r2SCAN meta-GGA run on Ge3N4 (R3c) finished: cell volume per atom = 12 Å³ per atom
r2SCAN meta-GGA run on orthorhombic NaScSnO₄ (Pmc2₁) finished: cell volume per atom = 12 Å³ per atom
r2SCAN meta-GGA run on monoclinic Ni₃CuGe₄ (Pm) finished: cell volume per atom = 14 Å³ per atom
r2SCAN+D4 run on La4Bi2Te3 (P-3m1) finished: cell volume per atom = 39 Å³ per atom